Simulation summary

TaAg3Pt5 (space group Imm2) by PBEsol (remark: doubtful: the cell and its end members may not have kept one structure) → energy of mixing from TaPt8 and TaAg8 in the I4/mmm structure -38.56 meV/atom